Computed values

tetragonal ordered Sn0.75Ge0.25Se (I4/mmm, tetragonal) / WC (remark: doubtful: it includes the strain energy of another functional's geometry) / energy difference ΔE with respect to the P4/mmm ordered configuration -1.028 meV per atom
orthorhombic TeSe (Cmcm, orthorhombic) / PET-MAD-S 1.6 (machine-learned potential) / energy difference ΔE with respect to the P4/mmm ordered configuration -20.76 meV per atom
cubic YScN2 (Fd-3m, cubic) / SCAN (remark: doubtful: it includes the strain energy of another functional's geometry) / energy difference ΔE with respect to the P4/mmm ordered configuration -36.73 meV per atom
rhombohedral ordered Mg0.5Hg0.5Te (R-3m, rhombohedral) / PET-MAD-S 1.6 (machine-learned potential) / energy difference ΔE with respect to the P4/mmm ordered configuration 42.66 meV per atom
tetragonal ordered Zr0.25Ti0.75N (I4/mmm, tetragonal) / PW91 (remark: doubtful: it includes the strain energy of another functional's geometry) / energy difference ΔE with respect to the P4/mmm ordered configuration 5.696 meV per atom
tetragonal Sc2GaAlN4 (P4mm, tetragonal) / r2SCAN (remark: doubtful: it includes the strain energy of another functional's geometry) / energy difference ΔE with respect to the P4/mmm ordered configuration -73.31 meV per atom
CsPbBr2I (Imma), Imma order / PET-OMat-S (machine-learned potential) / energy difference ΔE with respect to the P4/mmm ordered configuration 0.474 meV per atom
tetragonal Mg4SSeTe2 (P4mm, tetragonal) / LDA (remark: doubtful: it includes the strain energy of another functional's geometry) / energy difference ΔE with respect to the P4/mmm ordered configuration -33.12 meV per atom
ScGaN2 (Fd-3m) / HSE06 (remark: doubtful: it includes the strain energy of another functional's geometry) / energy difference ΔE with respect to the P4/mmm ordered configuration -53.79 meV per atom
orthorhombic CsSnI2Br (Imma, orthorhombic), C2/m configuration / SevenNet-0+D3(BJ) (machine-learned potential) / energy difference ΔE with respect to the P4/mmm ordered configuration 0.862 meV per atom
cubic ordered PbS0.5Se0.5 (Fd-3m, cubic) / PBEsol / energy difference ΔE with respect to the P4/mmm ordered configuration -9.589 meV per atom
cubic ordered Al0.5In0.5 (Fd-3m, cubic) / WC (remark: doubtful: it includes the strain energy of another functional's geometry) / energy difference ΔE with respect to the P4/mmm ordered configuration 10.26 meV per atom